First-principles data

Q: What does HSE06+D3 give for NaPbIF2 (I4mm)?
A: The computed bandgap energy is 3.68 eV.